r²SCAN gives the Sb-for-Si substitution on the amorphous side of the Ti0.50(Si,Ge)0.50/Si0.5Ge0.5 junction (sample 3, site 4, local environment: 5 Ti, 1 Ge, 1 Si) a volume increase due to the dopant of 9.84 Å3, a residual energy (dopant removed) of -0.00065 eV and a magnitude of the volume change remaining once the dopant is removed of 0.40 Å3.
HSE06 with spin–orbit coupling predicts that Ga for Si in plane 3 (site 1, with 4 Si as neighbours) at a contact of amorphous Ti0.50Si0.50 on Si, sample 11 has a ΔE_seg (bulk reference) of -0.87 eV and an electron injection barrier shift of 0.254 eV.
the mean of r2SCAN and BEEF-vdW predicts that oxygen on the (0001) face of rhenium subjected to -3% strain has an adsorption energy of atomic oxygen at 1/4 monolayer coverage of -3.32 eV and an energy to exchange the top two layers with adsorbed oxygen of 0.00 eV per atom.
kinetic Monte Carlo on BEEF-vdW (VASP) predicts that the O/W(110) system after a total O2 exposure of 3 L at T = 300 K has an O* coverage of 0.53 ML.
HSE06 with spin–orbit coupling predicts that substitutional P on Ge site 1 of plane 3, with 4 Ge nearest neighbors, in sample 1 of an amorphous Ti0.50Ge0.50 contact to Ge has a ΔE_seg (bulk reference) of -0.49 eV and an electron injection barrier shift of -0.470 eV.
r2SCAN (our DFT code, on VASP's structure, k points: 4, spin orbit: False) predicts that a-Ti0.62(Si,Ge)0.38/Si0.5Ge0.5 contact sample #3 with Si-site Sn (plane 1, site #1, neighbors 3 × Ti, 2 × Ge, 1 × Si) has a ΔE_seg (bulk reference) of -0.37 eV and an electron injection barrier shift of -0.06 eV.
the mean of r2SCAN and BEEF-vdW predicts that oxygen on a monolayer of Ru on Tc(0001) has an adsorption energy of atomic oxygen at 1/4 monolayer coverage of -3.03 eV, a work function at 1/4 ML relative to the clean surface of 0.56 eV and an energy to exchange the top two layers with adsorbed oxygen of -0.28 eV per atom.
PET-MAD (a learned potential, grain ang: 18, relaxed ang: 13) predicts that the Ru (10-14) grain boundary (structure 2) with O at interstitial site 2 has a segregation energy per point defect of -1.98 eV and a grain boundary expansion of 0.372 Å.
kinetic Monte Carlo on the mean of r2SCAN and BEEF-vdW gives oxygen on a monolayer of Rh on Ir(111), after 100 L of O2 at 600 K an O* coverage of 0.52 ML.
r2SCAN (our DFT code, unrelaxed) predicts that the Si/amorphous Ti0.50Si0.50 interface (sample 7) with C in place of Si at site 4 of layer 2 (neighboring atoms: 1 Ti and 4 Si) has a ΔE_seg (bulk reference) of 0.42 eV and an electron injection barrier shift of 0.028 eV.
r2SCAN (CP2K, relaxed) gives silicon moving by the Si(0)-Si(3+)-O route at the boundary of SiO2 with (110)-oriented silicon (entry 5 of model A, Si-Si length 2.39 Å, Si-O-Si angle 129 deg) a reaction energy of the hop of -0.03 eV.
HSE06 with spin–orbit coupling predicts that the Si/amorphous Ti0.50Si0.50 interface (sample 7) with B in place of Si at site 4 of layer 2 (neighboring atoms: 1 Ti and 4 Si) has a ΔE_seg (bulk reference) of -0.26 eV and an electron injection barrier shift of 0.207 eV.
LDA (CP2K, on a learned potential's structure) predicts that a Σ5(310) grain boundary in Mo with C in hole 1 and C in hole 3 and S for its roomy atom and S for its tight atom, in a 3-fold cell has a RA of 1.250 fΩ m².
r2SCAN (our DFT code, on VASP's structure, k points: 4) predicts that sample 2 of the contact of amorphous Ti0.62(Si,Ge)0.38 on Si0.5Ge0.5 with Ge replaced by Al at plane 3, site 4 (3 Ge and 1 Si neighbours) has a ΔE_seg (bulk reference) of -0.5 eV and an electron injection barrier shift of 0.423 eV.
r²SCAN predicts that a Σ13(320) grain boundary in Cu, second form, with O in hole 1 has a segregation energy per point defect of -0.94 eV, a boundary energy γ of 0.57 J/m^2 and a grain boundary expansion of 0.375 Å.
CCSD(T) at the basis limit predicts that SiHCl insertion into H3C-SiH3 has an activation barrier for insertion of 76.06 kJ mol⁻¹, a reaction energy E_rxn of -191.36 kJ mol⁻¹ and a singlet-to-triplet excitation energy of the inserting species of 148.18 kJ mol⁻¹.